DFT results

methylated amorphous SiO2 (a model of SiOCH), with 2.8 Si-CH3 and 1.4 OH per nm², (1-ethyl-1,4-cyclohexadiene)(ethylbenzene)ruthenium adsorbed on a full inhibitor layer of butylphosphonic acid (bound by BuPO3H2 + OH* → PC4H10O3* + H2O; 0.7 per nm²), 1.45 nm² cell by rev-vdW-DF2//r2SCAN+rVV10 (remark: not checked against measurements; one patch of a glass that a learned potential made; the slab may have a lower form) → E_ads of the molecule (negative = bound) -0.85 eV